decomposition of SiH3I* to SiH2I* and H* on the Sc/Si-terminated (010) surface of ScSi indexed with c < a < b by harmonic transition-state theory on RPBE//rev-vdW-DF2 (remark: a bond is so stretched that an adsorbate may be little more than its pieces; the path may rise further; the barrier may be far too high, as the path may not begin at the reactant's lowest pose; it probably has a faster way to split; only an estimate, as no saddle converged) => log10 of the backward rate constant in s⁻¹ (300 °C, per site at unit coverages) -0.8
Si2H6* + I* → SiH3SiH2* + HI* on the Si-terminated TiSi(210) surface (b < c < a) by harmonic transition-state theory on rev-vdW-DF2 (remark: this method missed its lab check on barriers; only an estimate, as no saddle converged) => log10 of the backward rate constant in s⁻¹ (300 °C, per site at unit coverages) 9.0
formation of HCO* and OH* from HCOOH* on molybdenum (321) precovered with (CH3)3CN at an areal density of 3.0 × 10¹⁴ cm⁻², 1.67 nm² surface supercell by harmonic transition-state theory on r²SCAN+rVV10//rev-vdW-DF2 (remark: the same calculation in rev-vdW-DF2 missed its lab check on clean surfaces' barriers; the layer has a lower arrangement that the search missed; counts from the reactant's rearranged layer; the top may be too high, as its layer is in a higher form than the reactant's; the search may have missed a lower arrangement of the layer) => log10 of the backward rate constant in s⁻¹ (300 °C, per site at unit coverages) -8.8
reaction AlH2(hfac)* → AlH(hfac)* + H* on Cu(111), hfac: hexafluoroacetylacetonate by harmonic transition-state theory on r²SCAN+rVV10//rev-vdW-DF2 (remark: the same calculation in rev-vdW-DF2 missed its lab check on barriers; the saddle is mainly another motion than the bond's breaking) => log10 of the backward rate constant in s⁻¹ (300 °C, per site at unit coverages) 10.6, log10 of the reaction probability per collision from the gas (300 °C) 0.0
reaction Ir(CH2CHCH2)* → Ir(CH2CHCH)* + H* on Si-terminated IrSi(011) (axes b < a < c) precovered with 15.3 Si per nm², 1.57 nm² surface supercell by harmonic transition-state theory on rev-vdW-DF2 (remark: this method missed its lab check on clean surfaces' barriers; the surface itself rearranges; the layer is metastable) => log10 of the backward rate constant in s⁻¹ (300 °C, per site at unit coverages) -5.0
the reaction N2O* → NO* + N* on Ir(111) precovered with 9.7 O per nm², 1.03 nm² cell by harmonic transition-state theory on RPBE//rev-vdW-DF2 (remark: the layer rearranges into a higher form than its reference, and a lower one may exist; the search may have missed a lower arrangement of the layer) => log10 of the backward rate constant in s⁻¹ (300 °C, per site at unit coverages) 6.9, log10 of the reaction probability per collision from the gas (300 °C, if the layer doesn't block it) -20.3
the reaction Si2H6* + Br* → SiH3SiH2* + HBr* on Si-terminated tetragonal MoSi2(112) precovered with 6.5 Br per nm², 1.24 nm² cell by harmonic transition-state theory on optB88-vdW//rev-vdW-DF2 (remark: the same calculation in rev-vdW-DF2 missed its lab check on clean surfaces' barriers; the surface itself rearranges; the layer rearranges into a higher form than its reference, and a lower one may exist; the layer has a lower arrangement that the search missed; the barrier may be too high, as the path starts above the reactants' lowest state) => log10 of the backward rate constant in s⁻¹ (300 °C, per site at unit coverages) 0.6
the reaction Ru(PhEt)(chd)* + O* → Ru(cyclo[CH2CHCHCHCHCH])(PhEt)* + OH* on Ru(10-11), PhEt: ethylbenzene, chd: 1,3-cyclohexadiene by harmonic transition-state theory on r²SCAN+rVV10//rev-vdW-DF2 (remark: the same calculation in rev-vdW-DF2 missed its lab check on barriers; an adsorbate's ring lies on the surface, and has nearly left its metal; a lower path, on which other bonds change too, may exist) => log10 of the backward rate constant in s⁻¹ (300 °C, per site at unit coverages) -32.9
SiH3Cl* → SiH3* + Cl* on W-precovered, Si-terminated tetragonal WSi2(112) (18.5 W/nm²), 1.24 nm² surface supercell by harmonic transition-state theory on RPBE//rev-vdW-DF2 (remark: an adsorbed state may be short-lived; the layer is metastable; no saddle, as the path falls straight to the products; may be too fast, as any rise to the separated fragments isn't counted; a reactant or product has no intact minimum) => log10 of the backward rate constant in s⁻¹ (300 °C, per site at unit coverages) -1.0
the reaction NH* → H* + N* on Al/Cu-terminated θ-CuAl2(101) by harmonic transition-state theory on r²SCAN+rVV10//rev-vdW-DF2 (remark: the same calculation in rev-vdW-DF2 missed its lab check on barriers; the surface itself rearranges) => log10 of the backward rate constant in s⁻¹ (300 °C, per site at unit coverages) 0.5
SiH2I2(ads) → SiHI2(ads) + H(ads) on Me-amd-precovered (1.9 nm⁻²) Ni/Si-terminated NiSi(111), 1.54 nm² cell, Me-amd: N,N'-dimethylacetamidinate by harmonic transition-state theory on RPBE//rev-vdW-DF2 (remark: the layer rearranges into a higher form than its reference, and a lower one may exist; the search may have missed a lower arrangement of the layer; getting through the layer probably has a higher barrier; only an estimate, as no saddle converged) => log10 of the backward rate constant in s⁻¹ (300 °C, per site at unit coverages) -3.9, log10 of the reaction probability per collision from the gas (300 °C, if the layer doesn't block it) -12.4
dissociation of SiCl2I2* into SiClI2* and Cl* on the Si-terminated HfSi(210) surface (lattice parameters b < c < a) by harmonic transition-state theory on rev-vdW-DF2 (remark: this method missed its lab check on barriers; it probably has a faster way to split) => log10 of the backward rate constant in s⁻¹ (300 °C, per site at unit coverages) 1.0, log10 of the reaction probability per collision from the gas (300 °C) 0.0